DFT results

Within r2SCAN meta-GGA, HfZr3N in Pmn21 is found to have a bulk elastic modulus of 126 GPa.